Computed values

[DFT-PBE] orthorhombic potassium niobate, W_Nb, -1% equibiaxial strain parallel to (100), W doping level 25% (remark: doubtful): total magnetic moment per cell = 0.246 Bohr magnetons, highest spin moment of any atom = 0.072 Bohr magnetons
[DFT-r2SCAN] Ge5SiN8 in I-4, No. 82, neutral V_N (next to 3 Ge), supercell of 28 atoms: total magnetic moment per cell = 1 Bohr magnetons, highest spin moment of any atom = 0.098 Bohr magnetons
[PBE+U] NbVO5 in Cc, No. 9, Cl_O (site 5 of 5), on 1 of 20 sublattice sites: total magnetic moment per cell = 1 Bohr magnetons, highest spin moment of any atom = 0.946 Bohr magnetons
[DFT-PBE] tavorite LiHFePO5, neutral V_O (site 5 of 5), supercell of 36 atoms (remark: not the ground state): total magnetic moment per cell = 18 Bohr magnetons, highest spin moment of any atom = 3.756 Bohr magnetons
[DFT-PBEsol] BaCd2P2 in P-3m1, No. 164, O_P, on 1 of 12 sublattice sites (remark: doubtful: the moment doesn't fit the electron count, so bands are partly filled on this k-mesh): total magnetic moment per cell = 0.778 Bohr magnetons, highest spin moment of any atom = 0.116 Bohr magnetons
[revPBE+D3(BJ)] InGaAs2 in P3m1, neutral As vacancy (site 3 of 6), 48-atom cell (remark: doubtful: the moment doesn't fit the electron count, so bands are partly filled on this k-mesh): total magnetic moment per cell = 0.720 Bohr magnetons, highest spin moment of any atom = 0.110 Bohr magnetons
[rSCAN] MgCd3S2Se2 in P3m1, No. 156, Au_Mg, on 1 of 4 sublattice sites (remark: doubtful: the moment doesn't fit the electron count, so bands are partly filled on this k-mesh): total magnetic moment per cell = 0.778 Bohr magnetons, highest spin moment of any atom = 0.196 Bohr magnetons
[DFT-PBE] CsBi in P2_1/c, No. 14, neutral V_Bi (site 3 of 4), supercell of 32 atoms (remark: doubtful): total magnetic moment per cell = 0.333 Bohr magnetons, highest spin moment of any atom = 0.039 Bohr magnetons